Calculations on an interstitial Ru atom (Ru$_\text{i}$) in wurtzite GaN (N↑ − N↓ equivalent to 1 μB at q = +1 and 0 μB at q = 0, higher-lying local minimum at q = +1) with HSE (remark: one charge is never the lowest (negative U); the spin is unsure; such values missed their lab check) yield an E(q = +1, R$_{eq}$ of q = 0) − E(q = +1, R$_{eq}$ of q = +1) of 0.51 eV, a Huang–Rhys factor in charge state +1, starting from the geometry of charge state 0 of 10, a ħΩ (charge +1, +1/0 configuration coordinate) of 43 meV, an E(q = 0, R$_{eq}$ of q = +1) − E(q = 0, R$_{eq}$ of q = 0) of 0.52 eV, a Huang–Rhys factor in charge state 0, starting from the geometry of charge state +1 of 10 and a ħΩ (charge 0, +1/0 configuration coordinate) of 45 meV.
With DD-r²SCAN, we obtain for an interstitial N atom (N$_\text{i}$) in α-quartz SiO$_2$ (space group #154) (net magnetization 1 μB (q = 0), 0 μB (q = -1)) (remark: such values missed their lab check) an E(q = 0, R$_{eq}$ of q = -1) − E(q = 0, R$_{eq}$ of q = 0) of 2.79 eV, a Huang–Rhys factor in charge state 0, starting from the geometry of charge state -1 of 110, a ħΩ (charge 0, 0/-1 configuration coordinate) of 23 meV, an E(q = -1, R$_{eq}$ of q = 0) − E(q = -1, R$_{eq}$ of q = -1) of 2.04 eV, a Huang–Rhys factor in charge state -1, starting from the geometry of charge state 0 of 56 and a ħΩ (charge -1, 0/-1 configuration coordinate) of 32 meV.